Calculated properties

| Formula | Symmetry | Theory | Remark | Result |
|---|---|---|---|---|
| LiSb4F13 | I-4 | DFT (r2SCAN) | - | Sb NQCC (absolute value) 452 MHz; highest zero-field quadrupole resonance frequency of the Sb nuclei 135 MHz |
| RbMnThS4 | P-1 | hybrid DFT (HSE06) | - | theoretical Eg^dir 1.20 eV; theoretical Eg^SOC 1.17 eV |
| Fe3Rh4Ge | P4/mmm | DFT (r2SCAN) | - | L* 83; a* (CIELAB colour) 0.00; b* -1; chroma in the CIE L*a*b* colour space 1 |
| CsSi3As3 | Pbam | r2SCAN+rVV10 | - | occupied As 4p band centre relative to the VBM -2.63 eV |
| Na5IrO6 | C2/m | DFT (r2SCAN) | - | resistivity × MFP, worst axis 79.0 ×10⁻¹⁶ Ω m²; transport spin polarization Pt 100 % |
| LiCu5Br12 | C2/m | r2SCAN+rVV10 | - | net magnetization 0.0 μB/atom |
| Fe2GaO2(BO3) | Pbam | r2SCAN+U | - | V/N 10 Å^3/atom |
| AgHg2AlSe4 | I-42m | r2SCAN+rVV10 | - | mh* (ab plane) 1.1 m₀; m*h,∥c 1.1 m₀ |
| Hf4CoSi | P4/mcc | DFT (r2SCAN) | - | average Bader charge of Hf 0.87 e; average Bader charge of Co -1.81 e; average Bader charge of Si -1.66 e |
| Na3MoF6 | P2_1/c | r2SCAN+U | - | Curie temperature (Tc) 0.69 K; mean-field transition temperature TMF 0.88 K; Weiss constant θ 0.88 K; magnon bandwidth W 0.22 meV; spin wave stiffness parameter Dsw 0.80 meV Å²; micromagnetic exchange stiffness 0.01 pJ/m |
| Sr3ScCrO6 | R-3c | r2SCAN+U | - | ratio of bulk modulus to shear modulus 1.65; longitudinal elastic wave velocity (vl) 6.58 km/s; sound velocity vT (shear mode) 3.81 km/s; mean acoustic wave velocity 4.23 km/s; Debye temperature (ΘD) 530 K; minimal lattice thermal conductivity (k_min) 1.4 W/(m·K) |
| U3VSb5 | P6_3/mcm | DFT (r2SCAN) | - | C11 128 GPa; C12 43.0 GPa; C13 46.9 GPa; C33 128 GPa; C44 43.8 GPa |
| SrAtF | P4/nmm | r2SCAN+rVV10 | - | electron band mass 0.26 m₀ |
| C5H6O2S3Se | P2_1/c | r2SCAN+SOC | - | VB spin splitting 0.00 meV; valence-band spin-splitting coefficient α 0.00 eV Å; spin-splitting energy ΔE (CB) 0.00 meV; linear spin-splitting coefficient of the conduction band 0.00 eV Å |
| Ra4La2RuSbO12 | R-3m | DFT (r2SCAN) | - | V/N 16 Å^3/atom |
| C3H18ClLaNO13P3 | Cc | r2SCAN+rVV10 | - | oxygen 2p occupation number per atom 5.0; occupied O 2p band centre relative to the VBM -2.65 eV; chlorine 3p occupation number per atom 5.6; occupied Cl 3p band centre relative to the VBM -0.59 eV |
| ZnCrF5 | C2/c | r2SCAN+U | elastically unstable | C46 10.8 GPa |
| Rh6IrCu | P4/mmm | DFT (r2SCAN) | - | spectral width of the hyperbolic regime 0.00 eV; ⟨ε2^inter⟩ (800–2500 nm) 116 |
| YGaSi | P6_3/mmc | DFT (r2SCAN) | - | Vzz at the Ga nucleus -0.79 ×10²¹ V/m²; Ga-site field-gradient asymmetry parameter 0.00; Ga NQCC (absolute value) 3.28 MHz; highest zero-field quadrupole resonance frequency of the Ga nuclei 1.64 MHz; Vzz at the Si nucleus -1.63 ×10²¹ V/m²; Si-site field-gradient asymmetry parameter 0.00 |
| Ti5MnPt6 | Immm | DFT (r2SCAN) | - | C11 271 GPa; C12 150 GPa; C13 170 GPa; C22 344 GPa; C23 150 GPa; C33 272 GPa |
| Pd2GeSi | Pmn2_1 | DFT (r2SCAN) | - | interband imaginary permittivity ε″ at 3 eV 14; interband imaginary permittivity ε″ at 5 eV 9.1 |
| K3SmDy2S6 | C2/m | r2SCAN+rVV10 shifted to the HSE06 gap | - | refractive index n for 589 nm light polarised normal to (001) 2.17; refractive index na at 589 nm 2.31; b-axis refractive index at 589 nm 2.31 |
| MgNb2B6 | P6/mmm | DFT (r2SCAN) | - | enthalpy of formation -0.6 eV atom⁻¹ |
| Ba2NpS6 | P4_2/nmc | r2SCAN+rVV10 | - | E above hull 0.0 meV atom⁻¹; cohesive energy 4.88 eV atom⁻¹; density 5.04 g/cm^3; formation energy with SOC -1.788 eV atom⁻¹ |